Calculated properties

PBEsol run on Al4GaP5 [I-4m2] finished: energy of formation = -0.54 eV/atom
rMS-RPBEl run on Al6CuTi [P4/mmm] finished: energy of formation = -0.18 eV/atom